crystal, symmetry, case, theory, remark, result
CaSc4Pd5 (110), P4/mmm, 4.7 Å thick film, HSE06 hybrid DFT, -, density of states within about 0.2 eV of the Fermi level 0.472 states/eV per atom
Ag7Cu2, P-1, -, MACE-MPA-0 (machine-learned potential), doubtful: it relaxed to a cell whose proportions differ from the given one's by over 8%, volume 16.8 Å³/atom
BaGa, P63/mmc, "neutral Ga interstitial, 24-atom cell, Ba-rich", DFT (PBEsol), doubtful, formation energy 0.43 eV
ScAgZnAl, F-43m, "Sn_Al, 1 in every 8 substituted", HSE06 hybrid DFT, doubtful: it includes the strain energy of another functional's geometry, substitution energy 0.56 eV
MoReS4, C2/m, "sheet, 1 layer", r2SCAN+D3(BJ), -, mean distance to the nearest neighbour 2.355 Å; height between the outermost atoms 3.446 Å; lattice constant a 6.458 Å; lattice constant b 11.29 Å
AgFeI4, I-4, "neutral V_Fe, 30-atom supercell", SCAN+rVV10, not the ground state, net spin moment of the cell 19 μB; largest spin moment on one atom 3.656 μB
V2NiSi2, C2/m, -, HSE06 hybrid DFT, doubtful: it relaxed to a cell whose proportions differ from the given one's by over 8%, density of states within about 0.4 eV of the Fermi level 0.315 states/eV per atom
Sr3CuSn3, P-1, "neutral V_Sn (next to 3 Cu), 28-atom supercell", r2SCAN meta-GGA, -, density of states within about 0.4 eV of the Fermi level 0.300 states/eV per atom
Ca2BiS, R-3m, "O_S, 1 in every 7 substituted", HSE03, -, density of states within about 0.4 eV of the Fermi level 0.166 states/eV per atom
zirconium monogermanide (110), Pnma, 5.1 Å thick film, DFT (PBEsol), -, density of states within about 0.2 eV of the Fermi level 0.706 states/eV per atom
TaCo, P63/mmc, "neutral Co_Ta (16-fold site), 36-atom supercell", optPBE-vdW, -, density of states within about 0.4 eV of the Fermi level 1.158 states/eV per atom
NiTa2S6, -, 2D sheet, HSE06 hybrid DFT, doubtful, density of states within about 0.4 eV of the Fermi level 0.061 states/eV per atom
BaSb3, C2/m, "Si_Sb (3-fold site), 1 in every 24 substituted", optB88-vdW, -, density of states within about 0.4 eV of the Fermi level 0.175 states/eV per atom
KAuCdS2 (010), P2/c, 16.0 Å thick film, PET-OMat-S (machine-learned potential), -, surface energy 0.38 J/m2
V3C2Si, P63/mmc, -, HSE06 hybrid DFT, -, density of states within about 0.4 eV of the Fermi level 0.501 states/eV per atom
In2BP3, I-4m2, "Zn_In, 1 in every 10 substituted", DFT (PBEsol), doubtful, substitution energy -0.17 eV